First-principles data

formula & space group & case & method & work function φ [eV] \\
\hline
ScAu2In & Fm-3m & (111) surface, ending in In over Au & r2SCAN & 4.38 \\
Mg2Ni3Si & R-3m & (0001) surface, ending in Mg over 3 Ni & r2SCAN & 3.21 \\
(11-20)-oriented rhombohedral nickel subsulphide surface & - & terminated by half a plane of Ni over 2 S & r2SCAN & 4.46 \\
RuIrPdPt & P4mm & (101) surface, ending in Ru over Pt & r2SCAN & 4.85 \\
(10-10)-oriented Sc5Ga3 surface & P63/mcm, #193 & terminated by ScGa over Sc & r2SCAN & 3.64 \\
LaNiRuSi2 & I-4m2 & (001) surface, ending in half a plane of La over Si & r2SCAN & 2.21 \\
(10-11)-oriented ordered Hf0.5Zr0.5N surface & P63/mmc, #194 & terminated by Zr over N and Hf & r2SCAN & 3.16 \\
CaYPt4Si4 & P4mm & (101) surface, ending in CaY over PtSi & r2SCAN & 2.49 \\
(110)-oriented Ag3SbTe4 surface & C2/m, #12 & terminated by half a plane of Ag over 2 Te & r²SCAN+rVV10 & 4.96 \\
(001)-oriented CrRhSnO6 surface & P42nm, #102 & terminated by CrO2 over RhO2 & r2SCAN & 7.11 \\
(0001)-oriented CdIn4Sb4Se surface & R3m, #160 & terminated by In over Sb and Cd & r²SCAN+rVV10 & 3.57 \\
(001)-oriented RhIr5B4 surface & C2/m, #12 & terminated by Ir over Ir and B & r2SCAN & 5.09 \\
YPt2Si & Pnma & (101) surface, ending in Y over Y and Pt2Si & r2SCAN & 3.05 \\
(001)-oriented Ca4Pd4Si3 surface & C2/c, #15 & terminated by Pd over Si & r2SCAN & 2.66 \\
Ti4GeSi7 & I212121 & (312) surface, ending in Ti2Si4 over Ti2GeSi3 & r2SCAN & 4.16 \\
(010)-oriented CuAl surface & Pnma, #62 & terminated by CuAl over CuAl & r2SCAN & 4.70 \\
(10-10)-oriented ScCo3B2 surface & P6/mmm, #191 & terminated by ScCo over B & r2SCAN & 4.40 \\
(001)-oriented LaPd2Ga2 surface & P4/nmm, #129 & terminated by Ga over 2 Pd & r2SCAN & 4.47 \\
(101)-oriented ZrAl3-type MgPd3 surface & - & terminated by Mg over Pd and Pd & r2SCAN & 4.00 \\
(100)-oriented YCo2In surface & Pmma, #51 & terminated by YCoIn over Co & r2SCAN & 3.69 \\
(105)-oriented Mg5AgIn4 surface & P4/mmm, #123 & terminated by Mg5AgIn4 over Mg5AgIn4 & r2SCAN & 3.88 \\
(110)-oriented YRh3O6 surface & Cmmm, #65 & terminated by O over 2 Rh & r2SCAN & 3.91 \\
(O2)PdF5 & P1 & (01-1) surface, ending in F over F and O2Pd & r²SCAN+rVV10 & 8.96 \\
Sc3AgZn2 & P4/mmm & (100) surface, ending in 3 Sc over AgZn2 & r2SCAN & 3.33 \\